Computed values

Crystal; System; Theory; Electronic energy of the quintet relative to the triplet [eV]
gaseous Co(tBu-dad)2⁺; triplet, cation of: bis(1,4-di-tert-butyl-1,4-diazabutadiene)cobalt; PBE0-D3(BJ)//ωB97X-D3(BJ); 0.35